Q: What does PBEsol give for BaCa2MgSn2O8 (P-3)?
A: The cell volume per atom is 14.4 Å3/atom.